Crystal; Symmetry; Method; Site magnetic moment (max.) [Bohr magnetons]; net magnetization [T]; Magnetic energy difference ΔE = E_other − EFM (lowest-energy other order) [meV per magnetic atom]
monoclinic LiZn₂V₃O₈; C2/m; r2SCAN+U; 1.40; 0.00; -1